First-principles data

- freestanding (001)-oriented HfO$_{2}$ thin film 6 cation layers thick, cut from the ferroelectric orthorhombic Pca2_1 phase, polar axis c, 1×2 cell, with 2 × (OH⁻ added on the positive face and H⁺ added on the negative face), doped with 1 Si for Hf per 52 Å² cell, dopants in the outermost cation layer at the polarization's negative face: PBEsol on r2SCAN+rVV10 geometries (remark: not checked against measurements; includes a lasting rearrangement of the host) dissolution energy of SiO2 (α-cristobalite) with formation of monoclinic HfO$_{2}$ -0.808 eV per Si
- freestanding (001)-oriented Hf$_{0.5}$Zr$_{0.5}$O$_{2}$ thin film 6 cation layers thick, cut from the ferroelectric orthorhombic Pca2_1 phase, polar axis c, Hf and Zr in alternate planes, 1×2 cell, with 2 × (OH⁻ added on the positive face and H⁺ added on the negative face), doped with 1 Si for Hf per 53 Å² cell, dopants in the outermost cation layer at the polarization's positive face: r2SCAN on r2SCAN+rVV10 geometries (remark: not checked against measurements) dissolution energy of SiO2 (α-cristobalite) with formation of monoclinic HfO$_{2}$ 0.184 eV per Si